Computed values

formula & symmetry & functional & result & measured \\
\hline
HfZrO4 & P-1 & r2SCAN & density 7.92 g cm⁻³; energy above the convex hull of competing phases 0 meV atom⁻¹; cohesion energy 7.67 eV/atom & - \\
Ba4N2Br & R-3m & r²SCAN+rVV10 & density 4.96 g cm⁻³; energy above the convex hull of competing phases 3 meV atom⁻¹; cohesion energy 3.98 eV/atom; D(EF) 0.29 per eV per atom & - \\
ZrNi2RuBe2 & Cmmm & r2SCAN & density 7.55 g cm⁻³; energy above the convex hull of competing phases 106 meV atom⁻¹; cohesion energy 5.26 eV/atom; D(EF) 0.39 per eV per atom & - \\
TiNi6Si & Fm-3m & r2SCAN & density 8.18 g cm⁻³; energy above the convex hull of competing phases 48 meV atom⁻¹; cohesion energy 5.04 eV/atom; D(EF) 0.26 per eV per atom & - \\
Ta3MoNi2B4 & Amm2 & r2SCAN & density 12.18 g cm⁻³; energy above the convex hull of competing phases 82 meV atom⁻¹; cohesion energy 6.98 eV/atom; D(EF) 0.42 per eV per atom & - \\
Fe2Co6H & Fm-3m & r2SCAN & density 8.56 g cm⁻³; energy above the convex hull of competing phases 119 meV atom⁻¹; cohesion energy 4.43 eV/atom; D(EF) 0.65 per eV per atom & - \\
L12 TiNi3 & Pm-3m & r2SCAN & density 8.16 g cm⁻³; energy above the convex hull of competing phases 17 meV atom⁻¹; cohesion energy 5.11 eV/atom; D(EF) 0.18 per eV per atom & - \\
BeGeN2 & P3m1 & r²SCAN+rVV10 & density 5.36 g cm⁻³; energy above the convex hull of competing phases 351 meV atom⁻¹; cohesion energy 4.84 eV/atom & - \\
Mn7C3 & Pnma & r2SCAN & density 6.83 g cm⁻³; energy above the convex hull of competing phases 86 meV atom⁻¹; cohesion energy 4.54 eV/atom; D(EF) 0.51 per eV per atom & density 7.356 g/cm³ (X-ray) \\
ScCoNi2Be2 & Cmmm & r2SCAN & density 5.78 g cm⁻³; cohesion energy 4.63 eV/atom; D(EF) 0.408 per eV per atom & - \\
Nb9AuIn & I4mm & r2SCAN & density 9.49 g cm⁻³; cohesion energy 5.85 eV/atom; D(EF) 0.775 per eV per atom & - \\
YRu2Si2 & I4/mmm & PBEsol & density 7.09 g cm⁻³; energy above the convex hull of competing phases -133 meV atom⁻¹; D(EF) 0.49 per eV per atom & - \\